## Ru at the Σ9 (111)/($\bar{1}$$\bar{1}$5) asymmetric [1$\bar{1}$0] tilt boundary of an fcc Cu bicrystal, Cu-site substitution, d = 3.2 Å from the GB plane, GB area per solute 1.00 nm²
r2SCAN meta-GGA results
remark: this method missed its lab check
segregation energy relative to a substitutional site in bulk Cu (negative = favorable segregation): -0.09 eV

## Ag at the coincidence boundary between Cu (001) and TiN (001), on the most loosely packed Cu site, 0.83 nm²/solute, 13:9 matched surface cells, rotated 33.7°, TiN strained by 1.5%/1.5%
r2SCAN meta-GGA results
remark: not checked against measurements; an idealized interface, with no sites tried inside the TiN
segregation energy relative to a substitutional site in bulk Cu (negative = favorable segregation): -0.59 eV